{"compound": "Au4GaSb2Sn(100)", "space_group": "No. 139", "system": "5.6 Å film", "method": "r2SCAN meta-GGA", "surface energy per unit area [J m⁻²]": 0.5}
{"compound": "Au2Ca3Sb4Zn2", "space_group": "No. 164", "system": "neutral vacant calcium site (12-fold site), 44-atom cell", "method": "r2SCAN meta-GGA", "mean outward relaxation of the nearest neighbours around the defect [angstrom]": -0.013, "largest host-atom relaxation distance [angstrom]": 0.172}
{"compound": "As3Ti4", "space_group": "No. 220", "system": "neutral vacant titanium site, 28-atom cell, As-rich", "method": "r2SCAN meta-GGA", "defect formation energy [eV]": -0.4}
{"compound": "Zr8Ga3Co", "space_group": "P422", "method": "MACE-MPA-0 (machine-learned potential)", "formation enthalpy [eV atom⁻¹]": -0.4}